{"formula": "amorphous SiO₂ slab bearing 4.1 OH per square nanometer of surface", "case": "band of the bend of OH bonded to Si (mixed with the Si-O stretch of OH bonded to Si; the 2nd highest in wavenumber of 4 such; one mode per cell) at the reacting site after the step O-H* + O-MoCl4* → (O)2MoCl3* + HCl (earlier: MoCl5 binds at O-H and loses Cl as HCl), 1.5 nm² cell", "xc": "rev-vdW-DF2", "remark": "not checked against measurements; one small patch, and a learned potential made the glass; the product may have lower forms", "infrared intensity (per cell, field normal to the surface) [km/mol]": 20}
{"formula": "clean (2 × 1) Si(001) surface", "case": "band of the wag of SiH2 bonded to Si (mixed with the wag of H bonded to two Si; one mode per cell) at the reacting site after the step Si2H6(g) → Si2H5* + H* (at the two atoms of one dimer (bare Si and bare Ge)), 2.4 nm² cell", "xc": "PBEsol", "remark": "not checked against measurements; the product may have lower forms; rough, from few k-points", "infrared intensity (per cell, summed over both in-plane directions) [km/mol]": 230}